- antiperovskite rubidium auride oxide in Pm$\bar{3}$m, no. 221, Se dopant on an O site, 1-in-7 replacement: OFR2 calculated widest band gap in the vicinity of the Fermi level 0.554 eV, calculated energy gap between occupied and unoccupied states 0.554 eV